Si dangling bond (backed by two O and one Si) with added S near the interface of SiO2 on Si0.75Ge0.25(110) strained to Si, a-SiO2 side of interface 1, d = 1.4 Å; HSE (remark: one site in one model; the site was built around H, so may be tight; a lower structure may be missing; the passivant also bonds to other atoms; not checked against measurements); passivation reaction energy (negative if exothermic) exchanging atoms with orthorhombic S8 (Fermi level at mid-gap of Si0.75Ge0.25): -1.14 eV; passivation reaction energy (negative if exothermic) from H2S, releasing H2 (Fermi level at mid-gap of Si0.75Ge0.25): -0.72 eV
silicon dangling bond (three carbon neighbors) with added sulfur near the interface between SiO2 and the polar faces of 4H-SiC, 0.8 Å deep in 4H-SiC, interface 1, Si-face (0001) 4H-SiC/SiO2; r²SCAN (remark: one site in one model; the site was built around H, so may be tight; a lower structure may be missing; the passivant also bonds to other atoms; not checked against measurements); passivation reaction energy (negative if exothermic) exchanging atoms with orthorhombic S8 (Fermi level at mid-gap of 4H-SiC): -0.12 eV; passivation reaction energy (negative if exothermic) from H2S, releasing H2 (Fermi level at mid-gap of 4H-SiC): 0.16 eV